Calculated properties

compound	symmetry	system	functional	result
RuIrNi2Al4	R-3m	-	SOGGA	DOS within ~0.2 eV of EF 0.532 states/eV per atom
LaIrZn	P-6m2	(11-20) surface, 10.8 Å film	HSEsol	DOS within ~0.2 eV of EF 0.383 states/eV per atom
Zr2Ta2MoC5	Imm2	-	r²SCAN	DOS within ~0.2 eV of EF 0.316 states/eV per atom
V5Mo2	C2/m	(100) surface, 9.0 Å film	r²SCAN	DOS within ~0.2 eV of EF 0.980 states/eV per atom
PtNi3	R-3m	(10-10) surface, 6.0 Å film	PBEsol	DOS within ~0.2 eV of EF 1.718 states/eV per atom; spin polarisation in the vicinity of the Fermi level -70.41 %; maximum spin magnetic moment on a single atom 0.829 μB
Sr2Zn3	Cmce	-	sX-LDA	DOS within ~0.2 eV of EF 0.529 states/eV per atom
Ti2MoGe2Si4	-	thin (001)-oriented layer, about 13 Å thick (on the ordered crystal's own axes), with Sn for the outermost Si	r²SCAN	DOS within ~0.2 eV of EF 0.354 states/eV per atom; spin polarisation in the vicinity of the Fermi level 6.37 %; maximum spin magnetic moment on a single atom 1.018 μB
Pt2Au	I4/mmm	-	optB88-vdW	DOS within ~0.2 eV of EF 1.282 states/eV per atom; mean magnitude of the group velocity on the Fermi surface 3.542 10⁵ m/s
GdTe3	Cmcm	-	r2SCAN+D3(BJ)	DOS within ~0.2 eV of EF 0.217 states/eV per atom; spin polarisation in the vicinity of the Fermi level 2.68 %; maximum spin magnetic moment on a single atom 6.790 μB
Nb4AgSnC2	P-6m2	(11-20) surface, 7.9 Å film	r2SCAN+D3(BJ)	DOS within ~0.2 eV of EF 0.565 states/eV per atom
Zr4PdAu	P4/mmm	-	r²SCAN	DOS within ~0.2 eV of EF 0.533 states/eV per atom
TiNb2Ga2	P4/mbm	(101) surface, 12.4 Å film	r²SCAN	DOS within ~0.2 eV of EF 0.712 states/eV per atom